1. CsTl (Fddd): r2SCAN electron mass (along a) 0.38 m_e, electron mass (along b) 0.51 m_e, electron mass (along c) 0.89 m_e
2. NbRuRhGa (F-43m): r2SCAN nearest neighbours (Nb–Rh) 2.68 Å, nearest neighbours (Nb–Ru) 2.68 Å, nearest neighbours (Ru–Ga) 2.68 Å
3. CsYbInSe₃ (Cmcm): r2SCAN+rVV10 quadrupole coupling size (In) 191 MHz, highest NQR line (In) 31.4 MHz
4. TlCoAsCl₆ (P312): r2SCAN+U+rVV10 effective density of valence states at 300 K 2.9e+19 per cm³, distance to the next valence band of its spin 0.84 eV, distance to the valence top of the other spin 0.12 eV
5. HfPt₄Zn₂Ga (P4/mmm): r2SCAN permittivity at 633 nm (ε1) 0.88, permittivity at 633 nm (ε2) 18
6. PaSeSBr (P3m1): r2SCAN+rVV10 band centre from the valence band top (filled shells, S 3p) -2.63 eV, electrons per atom (filled shells, Br 4p) 5.2, band centre from the valence band top (filled shells, Br 4p) -1.76 eV
7. LaTm3S6 (P21/m): HSE06 (remark: 4f levels left out) theoretical least direct gap 1.80 eV
8. C12HNF10 (C2): r2SCAN with spin–orbit coupling valence spin splitting 0.00 meV, conduction spin splitting 0.00 meV
9. HgNiF6 (R-3): r2SCAN+U bulk modulus 38 GPa
10. Hf₈Co₃Pd (C222): r2SCAN resistivity times mean free path along worst axis 32.9 ×10⁻¹⁶ Ω m², spin polarisation of current -33 %
11. MgTiCo₄ (F-43m): r2SCAN field gradient Vzz (Mg) 0.00 ×10²¹ V/m², field gradient Vzz (Ti) 0.00 ×10²¹ V/m², field gradient Vzz (Co) -4.55 ×10²¹ V/m², field gradient's asymmetry (Co) 0.00, quadrupole coupling size (Co) 46.3 MHz, highest NQR line (Co) 9.91 MHz
12. Tm₂Mn₁₂P₇ (P-6): r2SCAN nearest neighbours (Mn–P) 2.30 Å, nearest neighbours (Tm–P) 2.84 Å